## Bi$_{4}$S$_{3}$SeTe$_{2}$ in R3m, No. 160
r²SCAN+rVV10 results
formation energy per atom: -0.38 eV/atom

## cubic BN, (110) plane strained biaxially by +1.6%
PET-MAD-S 1.6 (machine-learned potential) results
elastic strain energy: 9.069 meV atom⁻¹
⟨σ$_{∥}$⟩ (tension positive): 14.91 GPa